Simulation summary

Task: estimate the DFT-r2SCAN result for cubic Ag3Ge5P6 in I-43m.
Answer: density 5.21 g/cm³, energy above competing phases -13 meV/atom and cohesive energy 3.50 eV/atom

Q: What does r2SCAN+rVV10 give for orthorhombic GeOsS in Pmn21?
A: The density is 10.30 g/cm³, the energy above competing phases is 15 meV/atom and the cohesive energy is 5.56 eV/atom.

Q: What does r2SCAN+rVV10 give for triclinic W3Si4O8S6 in P-1?
A: The density is 4.91 g/cm³, the energy above competing phases is 39 meV/atom and the cohesive energy is 6.18 eV/atom.

Q: What does r2SCAN+rVV10 give for RbAgSiTe3 in P213?
A: The density is 4.60 g/cm³, the energy above competing phases is 88 meV/atom and the cohesive energy is 3.09 eV/atom.

Task: estimate the optB86b-vdW result for Y2Te3 in P42/mmc.
Answer: density 6.06 g/cm³, energy above competing phases 59 meV/atom and states at Fermi level 0.11 per eV per atom

Q: What does DFT-PBEsol give for tetragonal Sc2ZrBC3 in P4/mmm?
A: The density is 4.55 g/cm³, the energy above competing phases is 24 meV/atom and the states at Fermi level is 0.28 per eV per atom.

Q: What does DFT-r2SCAN give for tetragonal Nb5Cu2Si in I4/mcm?
A: The density is 8.11 g/cm³, the energy above competing phases is 69 meV/atom, the cohesive energy is 5.74 eV/atom and the states at Fermi level is 0.90 per eV per atom.

Q: What does r2SCAN+rVV10 give for orthorhombic KNaCaHgBiP in Pmc21?
A: The density is 5.54 g/cm³, the cohesive energy is 2.48 eV/atom and the states at Fermi level is 0.002 per eV per atom.

Task: estimate the DFT-r2SCAN result for ZnGaAlGeN4 in I-4.
Answer: density 5.44 g/cm³, energy above competing phases 7 meV/atom and cohesive energy 4.60 eV/atom

Q: What does DFT-r2SCAN give for cubic Y2Ni2O7 in Fd-3m?
A: The density is 5.73 g/cm³, the energy above competing phases is 16 meV/atom and the cohesive energy is 5.68 eV/atom.

Q: What does DFT-r2SCAN give for monoclinic ThZr2GeO8 in C2?
A: The density is 6.94 g/cm³ and the cohesive energy is 7.01 eV/atom.

Q: What does r2SCAN+rVV10 give for hexagonal Mg2ScS3 in P63/mmc?
A: The density is 2.98 g/cm³, the energy above competing phases is 40 meV/atom, the cohesive energy is 4.66 eV/atom and the states at Fermi level is 0.19 per eV per atom.

Q: What does DFT-r2SCAN give for rhombohedral Mg2MnTi3O8 in R-3m?
A: The density is 4.07 g/cm³, the energy above competing phases is 33 meV/atom, the cohesive energy is 6.10 eV/atom and the states at Fermi level is 0.21 per eV per atom.

Q: What does r2SCAN+U give for monoclinic Ga2Ti3V2O12 in C2/m?
A: The density is 3.90 g/cm³ and the energy above competing phases is 54 meV/atom.

Task: estimate the r2SCAN+rVV10 result for trigonal LiYCd2Te4 in P3m1.
Answer: density 5.18 g/cm³ and cohesive energy 3.29 eV/atom

Q: What does r2SCAN+rVV10 give for orthorhombic CsYZnSe3 in Cmcm?
A: The density is 4.89 g/cm³, the energy above competing phases is -27 meV/atom and the cohesive energy is 4.14 eV/atom.
When CsYZnSe3 (Cmcm) is measured, the density is 4.864 g/cm³ (orthorhombic, 153 K, calculated from lattice parameters, X-ray).

Q: What does r2SCAN+U give for HgNiAsO4 in P-1?
A: The density is 6.57 g/cm³ and the energy above competing phases is -4 meV/atom.

Task: estimate the DFT-r2SCAN result for monoclinic magnesium antimonide in P2/m.
Answer: density 3.80 g/cm³ and cohesive energy 2.54 eV/atom
Experimentally, Mg3Sb2 (α, P-3m1) has a density of 4.088 g/cm³.

Task: estimate the DFT-r2SCAN result for tetragonal CsSnBi in P-4m2.
Answer: density 5.81 g/cm³, energy above competing phases 7 meV/atom and cohesive energy 2.45 eV/atom

Q: What does r2SCAN+rVV10 give for alpha-magnesium chloride in R-3m?
A: The density is 2.38 g/cm³, the energy above competing phases is -1445 meV/atom and the cohesive energy is 3.71 eV/atom.
In the lab, MgCl2 (R-3m) shows a density of 2.32 g/cm³ (rhombohedral) and a cohesive energy of 1032.4 kJ/mol, or 3.5666 eV per atom (298.15 K, atomisation enthalpy at 298 K).

Task: estimate the r2SCAN+rVV10 result for tetragonal GeSiSe4 in I-4.
Answer: density 4.38 g/cm³, energy above competing phases -2 meV/atom and cohesive energy 3.69 eV/atom

Q: What does DFT-r2SCAN give for RhSn in P-62m?
A: The density is 9.45 g/cm³, the energy above competing phases is -56 meV/atom, the cohesive energy is 4.84 eV/atom and the states at Fermi level is 0.22 per eV per atom.

Q: What does r2SCAN+U give for monoclinic LuCu6Ta7O22 in P2/c?
A: The density is 8.38 g/cm³ and the energy above competing phases is 37 meV/atom.

Q: What does r2SCAN+U give for triclinic MnNbBO5 in P-1?
A: The density is 4.54 g/cm³ and the energy above competing phases is 84 meV/atom.